First-principles data

According to DFT (r2SCAN), MnPd4Au2 (space group P1) has a modulus of the Mn atomic spin moment with SO coupling of 4.24 Bohr magnetons.